First-principles data

GAM gives a substitutional Ni impurity at the Ge site in tetragonal WGe$_{2}$ [I4/mmm, #139] (5.56% Ni) a DOS within ~0.4 eV of E$_{F}$ of 0.363 states/eV per atom.